Calculated properties

Ga2O3 with an amorphous structure, O atom (bonded to 3 Ga at 1.83 to 1.90 Å), defect-free, quenched sample 6; LAK on r2SCAN geometries (remark: such values missed their lab check; a learned potential made the glass); quadrupole coupling C_Q of ¹⁷O: 4.60 MHz
amorphous indium gallium zinc oxide with an atomic ratio of In:Ga:Zn = 1:1:2, O atom (bonded to 1 Ga and 3 Zn; 3.00 Å from the defect) at an O vacancy with one H 3.1 Å away (charge -1; as H on metal; the missing O was bonded to 1 In, 1 Ga and 2 Zn; the metals nearest to the vacant site are In at 1.7 Å, In at 2.1 Å, Zn at 2.2 Å, Ga at 2.7 Å and Zn at 3.2 Å); HSE06 on r2SCAN geometries (remark: such values missed their lab check; a learned potential made the glass; metals trap two of the electrons, and in HSE06 such forms are almost never as stable as charge +1; includes a lasting rearrangement of the glass); quadrupole coupling C_Q of ¹⁷O: 2.07 MHz